Simulation summary

formula & symmetry & system & functional & remark & result \\
\hline
PdRh$_{2}$Ti$_{3}$ & P4/mmm, tetragonal & - & GGA-PBEsol & - & single-crystal elastic constant C33 248.0 GPa; single-crystal elastic constant C44 60.54 GPa; polycrystalline Poisson's ratio ν (Hill average) 0.388; v$_{L}$ (polycrystal) 5.464 km s⁻¹; aggregate shear-wave velocity V$_{S}$ 2.340 km s⁻¹; Debye temperature (elastic) 321.6 K \\
Y$_{2}$Sb & - & (001) surface slab, around 8 angstroms thick, outermost yttrium swapped out for scandium & r²SCAN & - & work function 2.93 eV \\
ordered In$_{0.25}$Ga$_{0.75}$Se$_{0.75}$S$_{0.25}$ & - & neutral Ga on the In site (Ga$_{In}$) in a sheet, 32-atom simulation cell & rVV10 & - & E$_{vac}$ − E$_{CBM}$ 4.28 eV \\
ordered Mg$_{0.25}$Cd$_{0.5}$Zn$_{0.25}$Te & C2, monoclinic & substitutional Bi impurity at the Te site (Bi$_{Te}$) (site 1 of 5), site fraction 1/16 & HSE & - & computed largest gap near E$_{F}$ 1.515 eV; computed energy gap between occupied and unoccupied states 0.000 eV \\
YLa$_{2}$Mg(100) slab & C2/m, monoclinic & 13.1 Å thick film & r²SCAN & - & work function 3.05 eV \\
L21 SnNi$_{2}$Nb(110) slab & - & 10.8 Å thick film & HSE & - & N(E) within ~0.2 eV of E$_{F}$ 0.365 states/eV per atom \\
ZrSc$_{4}$Mg(101) slab & P4/mmm, tetragonal & 12.4 Å thick film & WC & doubtful: it includes the strain energy of another functional's geometry & γ$_{surf}$ 1.51 J m⁻² \\
Sn$_{3}$Lu$_{5}$O & Fmmm, orthorhombic & substitutional N impurity at the O site (N$_{O}$), site fraction 1/4 & GAM & - & N(E) within ~0.4 eV of E$_{F}$ 0.586 states/eV per atom \\
ordered Ta$_{0.25}$Nb$_{1.75}$N & P3m1, trigonal & neutral Nb on the Ta site (Nb$_{Ta}$), supercell size: 48 atoms, reference: pure elements & r2SCAN+SOC & doubtful: it includes the strain energy of another functional's geometry & defect formation enthalpy ΔH$_{f}$ -0.04 eV \\
CuHf$_{2}$As$_{4}$ & P$\bar{4}$m2, tetragonal & neutral vacant Cu site (Vac$_{Cu}$), 28-atom simulation cell & HSE & - & N(E) within ~0.4 eV of E$_{F}$ 0.181 states/eV per atom \\
Ge$_{9}$S$_{9}$AsSe$_{8}$ & - & atomically thin sheet, pair in the close arrangement & SevenNet-l3i5 (machine-learned potential) & doubtful: the cell's symmetry or starting geometry may have kept it from a lower structure & E$_{int}$ of the pair (< 0 for attraction) 0.205 eV \\
AlCr$_{3}$Hf$_{2}$ & R$\bar{3}$m, rhombohedral & substitutional Ge impurity at the Al site (Ge$_{Al}$), site fraction 1/4 & r2SCAN+SOC & - & N(E) within ~0.4 eV of E$_{F}$ 1.024 states/eV per atom \\
ordered HfSi$_{0.5}$Ge$_{0.5}$O$_{4}$ & I$\bar{4}$m2, tetragonal & - & SevenNet-0 (machine-learned potential) & - & volume per atom 11.4 Å³ per atom \\
GaZnSr(010) slab & Imm2, orthorhombic & 11.3 Å thick film & HSE & - & work function 3.75 eV \\
ordered InP$_{0.5}$Sb$_{0.5}$ & P3m1, trigonal & neutral vacant P site (Vac$_{P}$) (site 1 of 3), supercell size: 36 atoms, reference: pure elements & MACE-MPA-0+D3(BJ) (machine-learned potential) & - & defect formation enthalpy ΔH$_{f}$ 1.33 eV \\
Zn$_{2}$AuZr & Cmcm, orthorhombic & - & HSE & - & N(E) within ~0.4 eV of E$_{F}$ 0.372 states/eV per atom \\
NbTi$_{5}$HfN$_{7}$ & Imm2, orthorhombic & - & GGA-PBEsol & - & bulk modulus B$_{0}$ 298 GPa \\
ordered Hf$_{0.75}$Zr$_{0.25}$N & P$\bar{6}$m2, hexagonal & substitutional C impurity at the N site (C$_{N}$) (next to 6 Hf), site fraction 1/16 & GGA-PBEsol & - & N(E) within ~0.4 eV of E$_{F}$ 0.245 states/eV per atom \\
ScSe & Cmcm & - & OFR2 & - & N(E) within ~0.4 eV of E$_{F}$ 0.522 states/eV per atom \\
Ba$_{4}$SbTe$_{2}$Br & I4/mmm, tetragonal & - & GGA-PBEsol & without LO-TO splitting & maximum zone-center phonon frequency (no LO-TO splitting) 112 cm-1 \\
SnNiTiS$_{3}$ & P2$_{1}$/m, monoclinic & - & vdW-DF2 & - & E$_{form}$ -0.89 eV per atom \\
IrSbS(010) slab & Pca2$_{1}$, orthorhombic & 6.0 Å thick film & SevenNet-l3i5 (machine-learned potential) & - & γ$_{surf}$ 0.87 J m⁻² \\
Ni$_{2}$PtCo$_{2}$ & I4/mmm, tetragonal & - & GGA-PBEsol & - & E$_{form}$ 0.00 eV per atom \\
AlFe$_{2}$(0001) slab & P$\bar{3}$m1, trigonal & 7.6 Å thick film & MEAM (force field) & - & γ$_{surf}$ 1.88 J m⁻² \\